DFT results

TiAl in P4/mmm, free-standing 1.14 nm diameter [110] nanowire, indices of the four-atom cell, 18 atoms per repeat, as Al9Ti9 by PBEsol on rescaled r2SCAN geometries -> density of states at the Fermi level 0.972 states/(eV atom)
Mo in Im-3m, random distribution of Cu on the Mo sublattice, 6.0 defects per 100 lattice sites by LDA on PBEsol geometries -> density of states at the Fermi level 0.62 states/(eV atom)